DFT results

Q: What does r2SCAN+rVV10 give for N/Au(111) (single adatom)?
A: The nearest-neighbour distance to Au at the saddle point for the most facile hop is 1.99 angstrom, the vertical distance above the clean surface's outermost atom at the saddle of the minimum-barrier hop is 1.15 angstrom, the Bader partial charge at the lowest-barrier hop's transition state is -0.66 e and the absolute Hirshfeld spin moment of the adatom at the saddle point of the easiest hop is 0.00 μB.